{"formula": "orthorhombic ScRuB2", "sg": "Pnma", "xc": "DFT-r2SCAN", "formation energy from the elements [eV atom⁻¹]": -0.8}
{"formula": "tetragonal LiAlCl4", "sg": "P-42c", "xc": "r²SCAN+rVV10", "formation energy from the elements [eV atom⁻¹]": -2.0}
{"formula": "orthorhombic LiSnO(OH)", "sg": "Pmn21", "xc": "optB86b-vdW", "formation energy from the elements [eV atom⁻¹]": -1.5}
{"formula": "Cs2SiAsP", "sg": "P-1", "xc": "r²SCAN+rVV10", "formation energy from the elements [eV atom⁻¹]": -0.6}
{"formula": "hexagonal KNaBe2Sb2", "sg": "P-6m2", "xc": "DFT-r2SCAN", "formation energy from the elements [eV atom⁻¹]": -0.3}
{"formula": "hexagonal ZrCl3", "sg": "P63/mcm", "xc": "rev-vdW-DF2", "formation energy from the elements [eV atom⁻¹]": -1.9, "expt.": "ZrCl3 (phase not stated): formation enthalpy -179 kcal/mol, or -1.94 eV/atom (single crystal, 298.15 K)"}
{"formula": "cubic LiCu2Si", "sg": "Fm-3m", "xc": "DFT-PBE", "formation energy from the elements [eV atom⁻¹]": -0.2}
{"formula": "chalcopyrite CuBTe2", "xc": "r²SCAN+rVV10", "formation energy from the elements [eV atom⁻¹]": 0.1}
{"formula": "orthorhombic NbON", "sg": "Pca21", "xc": "DFT-r2SCAN", "formation energy from the elements [eV atom⁻¹]": -1.9}
{"formula": "triclinic TlGe2SbSe6", "sg": "P1", "xc": "r²SCAN+rVV10", "formation energy from the elements [eV atom⁻¹]": -0.3}
{"formula": "tetragonal PbHgF4", "sg": "P4/mmm", "xc": "DFT-r2SCAN", "formation energy from the elements [eV atom⁻¹]": -2.1}
{"formula": "tetragonal Mg2Zr", "sg": "P4/nmm", "xc": "DFT-r2SCAN", "formation energy from the elements [eV atom⁻¹]": 0.0}
{"formula": "hexagonal LiBeGe", "sg": "P-6m2", "xc": "DFT-PBE", "formation energy from the elements [eV atom⁻¹]": -0.1}
{"formula": "trigonal Y2PBr2", "sg": "P-3m1", "xc": "rev-vdW-DF2", "formation energy from the elements [eV atom⁻¹]": -1.9}
{"formula": "TlInTe2", "sg": "Fd-3m", "xc": "DFT-r2SCAN", "formation energy from the elements [eV atom⁻¹]": -0.4}
{"formula": "orthorhombic RuOsB2", "sg": "Imm2", "xc": "DFT-r2SCAN", "formation energy from the elements [eV atom⁻¹]": -0.2}
{"formula": "Hg3AlOF7", "sg": "P3m1", "xc": "r²SCAN+D4", "formation energy from the elements [eV atom⁻¹]": -2.1}
{"formula": "hexagonal CaInN", "sg": "P63mc", "xc": "r²SCAN+rVV10", "formation energy from the elements [eV atom⁻¹]": -0.7}
{"formula": "rhombohedral KIrCdH6", "sg": "R3m", "xc": "vdW-DF3-opt2", "formation energy from the elements [eV atom⁻¹]": -0.2}
{"formula": "orthorhombic Ca3Au6Ga5", "sg": "Immm", "xc": "DFT-r2SCAN", "formation energy from the elements [eV atom⁻¹]": -0.6}
{"formula": "tetragonal ScIn8", "sg": "I4/mmm", "xc": "DFT-r2SCAN", "formation energy from the elements [eV atom⁻¹]": -0.1}
{"formula": "rhombohedral SrCdSn2O6", "sg": "R3", "xc": "DFT-r2SCAN", "formation energy from the elements [eV atom⁻¹]": -2.0}
{"formula": "rock-salt PbTe", "sg": "Fm-3m", "xc": "DFT-r2SCAN", "formation energy from the elements [eV atom⁻¹]": -0.5, "expt.": "formation enthalpy -68 kJ/mol (cubic)"}
{"formula": "orthorhombic SrCaZnBiAs", "sg": "Cmc21", "xc": "DFT-HSE06", "formation energy from the elements [eV atom⁻¹]": -0.9}